Calculated properties

GGA-PBE predicts that the (1 1 0) surface of ordered Hf0.5Ti0.5N (#123) (d_slab = 6.5 Å) has a work function of 2.30 eV.
GGA-PBE predicts that a slab cut parallel to the (100) plane of LiNiP (approximately 8 Å thick, indexed in the unit cell of the ordered structure) has a work function of 4.34 eV.
optB86b-vdW predicts that a (001) film of CuZr2 (about 11 Å thick, with Al for the outermost Zr) has a work function of 4.23 eV.
GGA-PBEsol predicts that the point defect Pb_Ga in a sheet of ordered Al0.5Ga0.5Te (12.5% Pb doping) has a work function of 4.17 eV.
GGA-PBE predicts that a 2D sheet of W3MoTe7Se (#6) (1-layer-thick film) (remark: doubtful) has a work function of 4.31 eV.
GGA-PBE predicts that C substituting for As in a sheet of BAs (1 in 16) (remark: doubtful) has a work function of 5.21 eV.
GGA-PBEsol gives a slab cut parallel to the (10-10) plane of Ta2C (~8 Å thick, outermost Ta replaced by W) a work function of 4.12 eV.
GGA-PBE predicts that the (1 0 0) surface of TaTiSi2 (#65) (d_slab = 10.7 Å) has a work function of 4.09 eV.